Computed values

Compound	Symmetry	Theory	Result
HfAu4Zn5	P4/mmm	r²SCAN	⟨V_Bader⟩(Hf) 16.9 Å3; ⟨V_Bader⟩(Au) 20.0 Å3; ⟨V_Bader⟩(Zn) 12.6 Å3
Ba3MnPuS6	R-3c	r2SCAN+rVV10	⟨V_Bader⟩(Ba) 26.0 Å3; ⟨V_Bader⟩(Mn) 10.9 Å3; ⟨V_Bader⟩(Pu) 20.6 Å3; ⟨V_Bader⟩(S) 29.0 Å3
VBe12	#139	r²SCAN	⟨V_Bader⟩(V) 11.1 Å3; ⟨V_Bader⟩(Be) 4.0 Å3
TiFe3	Cmcm	r²SCAN	⟨V_Bader⟩(Ti) 9.7 Å3; ⟨V_Bader⟩(Fe) 13.4 Å3
C13H22O	P-1	r2SCAN+rVV10	⟨V_Bader⟩(C) 8.8 Å3; ⟨V_Bader⟩(H) 7.1 Å3; ⟨V_Bader⟩(O) 18.9 Å3
K3Tl4InI8	#166	r2SCAN+rVV10	⟨V_Bader⟩(K) 22.6 Å3; ⟨V_Bader⟩(Tl) 34.1 Å3; ⟨V_Bader⟩(In) 33.0 Å3; ⟨V_Bader⟩(I) 55.1 Å3
Sr4NiRe2O12	R-3m	r2SCAN+U	⟨V_Bader⟩(Sr) 15.7 Å3; ⟨V_Bader⟩(Ni) 8.2 Å3; ⟨V_Bader⟩(Re) 8.4 Å3; ⟨V_Bader⟩(O) 12.3 Å3
LaGeTe3	#14	r2SCAN+rVV10	⟨V_Bader⟩(La) 24.0 Å3; ⟨V_Bader⟩(Ge) 19.0 Å3; ⟨V_Bader⟩(Te) 40.0 Å3
SnSbSe2Br	P21/m	r2SCAN+rVV10	⟨V_Bader⟩(Sn) 26.4 Å3; ⟨V_Bader⟩(Sb) 22.7 Å3; ⟨V_Bader⟩(Se) 31.1 Å3; ⟨V_Bader⟩(Br) 37.3 Å3
Au2InGaO6	C2/c	r²SCAN	⟨V_Bader⟩(Au) 16.0 Å3; ⟨V_Bader⟩(In) 12.1 Å3; ⟨V_Bader⟩(Ga) 7.5 Å3; ⟨V_Bader⟩(O) 11.3 Å3
Fr3Cl2F	#164	r2SCAN+rVV10	⟨V_Bader⟩(Fr) 42.7 Å3; ⟨V_Bader⟩(Cl) 38.2 Å3; ⟨V_Bader⟩(F) 19.2 Å3
Y3ZrFe8	#160	r²SCAN	⟨V_Bader⟩(Y) 14.9 Å3; ⟨V_Bader⟩(Zr) 15.9 Å3; ⟨V_Bader⟩(Fe) 16.7 Å3